First-principles data

Ge$_{2}$Mn [P4/mmm, #123], ferromagnetically ordered; DFT (LDA); formation energy: -0.09 eV/atom
ordered TlBr$_{0.8}$I$_{0.2}$ [C2/m, #12]; PET-MAD-S 1.6 (machine-learned potential); formation energy: -1.04 eV/atom
CMgNb$_{2}$ [R3m, #160]; SevenNet-0 (machine-learned potential); elastic constant C$_{44}$: 25.84 GPa; polycrystalline Poisson's ratio ν (Hill average): 0.349; longitudinal sound velocity v$_{l}$ (polycrystalline): 5.280 km/s; transverse acoustic velocity v$_{T}$ in polycrystalline form: 2.541 km/s; Debye temperature derived from elastic moduli: 337.5 K
CoPd$_{3}$ [Cmmm, #65]; DFT (LDA) (remark: doubtful); magnetocrystalline anisotropy energy (MAE, easy axis positive): 0.026 meV atom⁻¹; magneto-crystalline anisotropy energy (MAE) per volume (positive values favour an easy axis): 0.306 MJ/m³; vs experiment: Co0.25Pd0.75 (alloy, Fm-3m): magnetic anisotropy constant 0.07 MJ/m³ (perpendicular film anisotropy Ku = MsHk/2, 50 nm sputtered film on MgO seed, nominal composition, approximate)
HfPd2In [P4/mmm], +0.8% biaxial strain in the (001) plane; MACE-MPA-0 (machine-learned potential); lowest zone-center optical phonon frequency (negative if imaginary): 71.56 cm^-1
SrMgSn2O6 [R3]; DFT-HSE06; V/N: 12.7 Å^3/atom
HfTe$_{2}$ [P6$_{3}$mc, #186], under biaxial strain of -0.8% in the (0001) plane; mBEEF; DOS within ~0.2 eV of E$_{F}$: 0.234 states/eV per atom
Br$_{2}$PdTe$_{6}$ [P$\bar{1}$, #2]; DFT (LDA); DOS within ~0.2 eV of E$_{F}$: 0.278 states/eV per atom
ordered Zr$_{0.75}$Ti$_{0.25}$Se [Fdd2, #43], under biaxial strain of -1.6% in the (100) plane; PET-OMAD-S (machine-learned potential); V/N: 18.4 Å^3/atom
Co4InNi [P-6m2]; DFT-HSE06; computed band gap: 0.00 eV
Cl$_{4}$Ge$_{2}$H$_{2}$ [P2$_{1}$/c, #14]; HISS (remark: doubtful); hole effective mass (harmonic mean over directions): 6.701 m₀
Cu$_{4}$Ni$_{3}$Ru [P$\bar{4}$m2, #115]; DFT (LDA) (remark: doubtful; without LO-TO splitting); highest Γ-point phonon frequency: 288 cm^-1